Simulation summary

Within r2SCAN+rVV10, the MoO₃(100)/CdZnTe₂(100) [zincblende (110)] interface is found to have a W_sep of 0.191 J m⁻², a shortest interatomic distance across the interface of 3.06 Å and an interface dipole barrier of 1.12 eV.

the Au(110)/SiGe(110) interface was studied in r2SCAN+rVV10 (remark: this method failed a lab check: work of separation), where its W_sep equals 2.22 J m⁻².